Calculated properties

We ran r2SCAN on a neutral native arsenic interstitial (As(i)) in titanium arsenide Ti4As3 [I-43d] (28-atom cell) and found that its maximum atomic displacement in the host lattice is 0.838 Å.

When a neutral hydrogen interstitial (H(i)) in calcium tin bismuth oxide Ca2SnBiO6 [R3] (30-atom cell) is calculated with r2SCAN, the maximum atomic displacement in the host lattice is 0.355 Å.

We ran r2SCAN on a neutral H interstitial in Co9B2Ge4 [I-42m] (30-atom cell) and found that its maximum atomic displacement in the host lattice is 0.152 Å.

We ran r2SCAN on a neutral lithium interstitial (Li(i)) in tin germanide SnGe15 [Cm] (48-atom cell) and found that its maximum atomic displacement in the host lattice is 0.073 Å.

We ran r2SCAN on a neutral Mg interstitial in Mg2Cd3ZnSe6 [Cm] (36-atom cell) and found that its maximum atomic displacement in the host lattice is 2.822 Å.

When a neutral oxygen vacancy defect (v(O)) (next to 1 Zn) in sodium calcium zinc oxide Na2CaZn2O4 [C2/m] (27-atom cell) is calculated with r2SCAN, the maximum atomic displacement in the host lattice is 0.241 Å.

When a neutral native lanthanum interstitial (La(i)) in lanthanum indium fluoride LaInF6 [Fm-3m] (32-atom cell) is calculated with r2SCAN, the maximum atomic displacement in the host lattice is 0.512 Å.

When a neutral native nitrogen interstitial (N(i)) in zirconium tungsten nitride ZrWN [P4/nmm] (24-atom cell) is calculated with r2SCAN, the maximum atomic displacement in the host lattice is 0.485 Å.

When a neutral native indium interstitial (In(i)) in In3AlP2As2 [C2] (32-atom cell) is calculated with r2SCAN, the maximum atomic displacement in the host lattice is 0.306 Å.

When a neutral copper interstitial (Cu(i)) in BaGeOsO6 [P312] (27-atom cell) is calculated with r2SCAN, the maximum atomic displacement in the host lattice is 0.431 Å.

We ran PBEsol on a neutral Cu interstitial in CrAs2 [Pnn2] (36-atom cell) and found that its maximum atomic displacement in the host lattice is 0.468 Å.

We ran r2SCAN on a neutral B interstitial in TiNiSi4 [C2/m] (36-atom cell) and found that its maximum atomic displacement in the host lattice is 0.130 Å.

When a neutral hydrogen interstitial (H(i)) in Mo2S3Te [Pmm2] (24-atom cell) is calculated with r2SCAN+rVV10, the maximum atomic displacement in the host lattice is 0.039 Å.

When a neutral selenium vacancy defect (v(Se)) (site 5 of 5) in tantalum tin selenide TaSn4Se10 [P-3m1] (45-atom cell) is calculated with r2SCAN+D3(BJ) (remark: doubtful: the cells may differ in a second way, such as a distortion that only some of them made, so their differences needn't come from the stated change), the maximum atomic displacement in the host lattice is 0.605 Å.

We ran r2SCAN on a neutral native arsenic interstitial (As(i)) in gallium aluminum arsenide GaAlAs2 [Pm] (48-atom cell) and found that its maximum atomic displacement in the host lattice is 1.264 Å.

When a neutral native germanium interstitial (Ge(i)) in lanthanum yttrium rhodium germanide LaYRh2Ge4 [C2/m] (32-atom cell) is calculated with r2SCAN, the maximum atomic displacement in the host lattice is 1.151 Å.

We ran r2SCAN on a neutral cadmium vacancy defect (v(Cd)) (site 2 of 2) in cadmium oxide [Pmmn] (24-atom cell) (remark: doubtful) and found that its maximum atomic displacement in the host lattice is 0.987 Å.

We ran r2SCAN on a neutral native magnesium interstitial (Mg(i)) in Mg3Zr intermetallic [P4/mmm] (32-atom cell) (remark: doubtful: the result may have an error that comes from the set-up or the analysis) and found that its maximum atomic displacement in the host lattice is 2.508 Å.

We ran r2SCAN on a neutral germanium vacancy defect (v(Ge)) (site 1 of 2) in Ge2Si3C3 [Pm] (32-atom cell) and found that its maximum atomic displacement in the host lattice is 0.567 Å.

We ran PBEsol on a neutral In-on-Cu antisite in AuCuIn2Sn4 [P3m1] (32-atom cell) (remark: doubtful: the cell, or its vacuum, may be too small for this result) and found that its maximum atomic displacement in the host lattice is 0.991 Å.

We ran r2SCAN on a neutral xenon interstitial (Xe(i)) in BaCa6Mg2 intermetallic [P4/mmm] (36-atom cell) and found that its maximum atomic displacement in the host lattice is 0.487 Å.

When a neutral native oxygen interstitial (O(i)) in potassium yttrium oxide KYO2 [P6_3/mmc] (32-atom cell) is calculated with PBEsol, the maximum atomic displacement in the host lattice is 0.540 Å.

We ran r2SCAN on a neutral gold vacancy defect (v(Au)) (8-fold site) in LaAu5Ga2Sn intermetallic [P4/mmm] (36-atom cell) and found that its maximum atomic displacement in the host lattice is 0.275 Å.

When a neutral Ag interstitial in Au3Ag2In3 [C2/m] (24-atom cell) is calculated with r2SCAN, the maximum atomic displacement in the host lattice is 2.624 Å.

When a neutral native sulfur interstitial (S(i)) in hafnium tin sulfide HfSnS4 [C2/m] (36-atom cell) is calculated with r2SCAN+D3(BJ), the maximum atomic displacement in the host lattice is 1.067 Å.

We ran HSE06 on a neutral native boron interstitial (B(i)) in Ga3Al4BN8 [Cm] (48-atom cell) and found that its maximum atomic displacement in the host lattice is 0.764 Å.

We ran r2SCAN on a neutral native tantalum interstitial (Ta(i)) in yttrium zirconium tantalum nitride Y3Zr3TaN8 [R-3m] (60-atom cell) and found that its maximum atomic displacement in the host lattice is 0.308 Å.

When a neutral C interstitial in Co2PtCu5 [Cmmm] (32-atom cell) is calculated with r2SCAN, the maximum atomic displacement in the host lattice is 0.112 Å.

When a neutral oxygen vacancy defect (v(O)) (site 1 of 2) in LuSi2TaO8 [I-4m2] (36-atom cell) is calculated with HSE06, the maximum atomic displacement in the host lattice is 0.173 Å.

When a neutral lithium interstitial (Li(i)) in tin germanide Sn2Ge3 [C2/m] (30-atom cell) is calculated with PBEsol, the maximum atomic displacement in the host lattice is 0.122 Å.

We ran PBEsol on a neutral native barium interstitial (Ba(i)) in Ba3Ge2Te6 [I4/mmm] (33-atom cell) and found that its maximum atomic displacement in the host lattice is 0.246 Å.

When a neutral native aluminum interstitial (Al(i)) in IrAl5 intermetallic [I4/mcm] (24-atom cell) is calculated with r2SCAN, the maximum atomic displacement in the host lattice is 0.222 Å.